Calculated properties

r2SCAN predicts that ordered Li2Se0.5S0.5 in I41/amd has an E(VB) − E(VB−1) of 0.00 eV. r2SCAN predicts that Li3SrCuN2 in I41md has an E(VB) − E(VB−1) of 0.07 eV. r2SCAN predicts that CaAg2ZrF8 in Pmmm has an E(VB) − E(VB−1) of 0.01 eV. r2SCAN gives SrZnOSe in Pnma an E(VB) − E(VB−1) of 0.04 eV. r2SCAN predicts that Li12UN6 in R-3 has an E(VB) − E(VB−1) of 0.01 eV. r2SCAN gives RbNa6SbO6 in R-3m an E(VB) − E(VB−1) of 0.00 eV. r2SCAN+rVV10 gives Sr2OIBr in C2/m an E(VB) − E(VB−1) of 0.00 eV. r2SCAN+rVV10 gives C13H14O3S2 in P21 an E(VB) − E(VB−1) of 0.10 eV. r2SCAN+rVV10 predicts that Tl3Sm2ErSe6 in C2/m has an E(VB) − E(VB−1) of 1.02 eV. r2SCAN predicts that Cs2TlMg2F7 in I4/mmm has an E(VB) − E(VB−1) of 1.75 eV. r2SCAN gives CaY2O4 in Cmcm an E(VB) − E(VB−1) of 0.06 eV. r2SCAN gives Sr2TiO4 in P21/c an E(VB) − E(VB−1) of 0.00 eV. r2SCAN+rVV10 gives C14H16N2S4 in C2/c an E(VB) − E(VB−1) of 0.00 eV. r2SCAN gives PbZrO3 in I4/mcm an E(VB) − E(VB−1) of 0.83 eV. r2SCAN predicts that MgZn3Se4 in P-43m has an E(VB) − E(VB−1) of 0.00 eV. r2SCAN+rVV10 predicts that SO2 in Aea2 has an E(VB) − E(VB−1) of 0.12 eV. r2SCAN predicts that NaCdAsO4 in Pnma has an E(VB) − E(VB−1) of 0.00 eV. r2SCAN predicts that CaAlTaO5 in P21/c has an E(VB) − E(VB−1) of 0.00 eV. r2SCAN predicts that K2Ca6Si4O15 in P2/c has an E(VB) − E(VB−1) of 0.00 eV. r2SCAN+rVV10 predicts that Rb2Pb3Cl8 in C2/m has an E(VB) − E(VB−1) of 0.00 eV. r2SCAN+rVV10 gives Li3(SO3)(OH) in P21/m an E(VB) − E(VB−1) of 0.35 eV. r2SCAN+rVV10 predicts that AcHBr2 in P63/mmc has an E(VB) − E(VB−1) of 0.00 eV. r2SCAN gives Sr3ZnPdO6 in R-3c an E(VB) − E(VB−1) of 0.07 eV. r2SCAN+rVV10 predicts that C10H10Li2O8S2 in P21/c has an E(VB) − E(VB−1) of 0.11 eV. r2SCAN gives SnSi2S6 in C2/c an E(VB) − E(VB−1) of 0.19 eV. r2SCAN predicts that SrPdO3 in Pnma has an E(VB) − E(VB−1) of 0.00 eV. r2SCAN gives TlSr2Al2F11 in I4/mmm an E(VB) − E(VB−1) of 1.14 eV. r2SCAN+rVV10 predicts that Rb2K2ZnP2 in R-3m has an E(VB) − E(VB−1) of 0.13 eV. r2SCAN+rVV10 predicts that YAgTeSe in P21 has an E(VB) − E(VB−1) of 0.48 eV. r2SCAN predicts that K4V2O5S2 in C2/m has an E(VB) − E(VB−1) of 0.26 eV. r2SCAN+rVV10 gives LiBa2AgP2 in P-6m2 an E(VB) − E(VB−1) of 0.00 eV. r2SCAN+rVV10 predicts that Cs2NaBiCl6 in Fm-3m has an E(VB) − E(VB−1) of 0.57 eV.